Computed values

TlInSe in P21/m by DFT (r2SCAN) -> ω_max(Γ) of the simulation cell 175.2 cm^-1
CuAuIn2Te4 in I-4 by DFT (r2SCAN) -> ω_max(Γ) of the simulation cell 171.1 cm^-1, enthalpy of mixing ΔH_mix from the I-42d end members AuInTe2 and CuInTe2 1.010 meV atom⁻¹
rock salt GaN by DFT-PBEsol -> ω_max(Γ) of the simulation cell 566.7 cm^-1
Cs4SnPbSb4 in I222 by PET-OMAD-S (machine-learned potential) -> ω_max(Γ) of the simulation cell 172.4 cm^-1, enthalpy of mixing ΔH_mix from the Ibam end members Cs2SnSb2 and Cs2PbSb2 1.223 meV atom⁻¹
K2BaMoWO8 in R3m by DFT-PBEsol -> ω_max(Γ) of the simulation cell 935.3 cm^-1
CaLaPdZn2 in C2 by PET-OMAD-S (machine-learned potential) -> ω_max(Γ) of the simulation cell 227.4 cm^-1, enthalpy of mixing ΔH_mix from the Immm end members Ca2PdZn2 and La2PdZn2 35.28 meV atom⁻¹
BaBi2B2O7 in R32 by DFT-PBEsol -> ω_max(Γ) of the simulation cell 901.5 cm^-1
Al2In2P3Sb in Pmm2 by DFT (r2SCAN) -> ω_max(Γ) of the simulation cell 391.5 cm^-1, enthalpy of mixing ΔH_mix from the Pmm2 end members In4P3Sb and Al4P3Sb 16.79 meV atom⁻¹